Calculated properties

When the etch step (*Ge)(*GeH)2Ge• + CH2F2(g) → (*Ge)(*GeH)2GeF + CH2F(g) (the dangling bond taking F from CH2F2) on (110)-oriented germanium in which every top surface atom carries one H atom (1.36 nm² cell) is calculated with HSE06-D3(BJ)//r²SCAN+rVV10 (remark: its k-points omit Γ, so the gap may be too wide), the lowest unoccupied level of the slab (after the step, with any gaseous product gone, relative to vacuum) is -2.88 eV.
We ran r²SCAN on HSE06 geometries on Be_Ga in beta-gallium oxide (charge +1, spin 1, on the Ga site with 4 O at a mean 1.84 Å, about C1 symmetry, nucleus: Ga with 6 O at 1.92 to 2.15 Å, 2.15 Å from the atom with the most spin, mean of 2 alike) (remark: a lower, rearranged state exists) and found that its quadrupole coupling eQVzz/h of ⁶⁹Ga is 25.1 MHz and its net spin on the atom (in its Voronoi cell) is -0.007 electrons.